Computed values

| crystal | system | method | remark | result |
|---|---|---|---|---|
| bare θ-TaN(0001), ending in Ta | surface Ta atom (bonded to H and 3 N; level with the adsorbate-free surface's top heavy atom; one of 3 alike) beside reacted iPrOH (split into C3H7O (on Ta) and H (on Ta)), 1.12 nm⁻² coverage | r2SCAN ΔSCF on r2SCAN+rVV10 geometries | its lab check passed, but had no case like this; the surface is metastable, as it has a lower form; its calibration, in a metal, may not carry over; other products may be lower | BE(Ta 4f7/2) relative to the Fermi edge with single-line experimental calibration 22.67 eV |
| bare Ta(110) | surface Ta atom (bonded to H and 10 Ta, and to C of the adsorbate; 0.2 Å above the adsorbate-free surface's top heavy atom; one of 2 alike) beside reacted Ru(EtCp)2 (split into C14H17Ru (on Ta) and H (on Ta)), coverage 0.81 per nm² | PBEsol ΔSCF on r2SCAN+rVV10 geometries | its lab check passed, but had no case like this; other products may be lower | BE(Ta 4f7/2) relative to the Fermi edge with single-line experimental calibration 22.04 eV; Ta 4f7/2 chemical shift referenced to the substrate's own Ta 4f7/2 line 0.47 eV |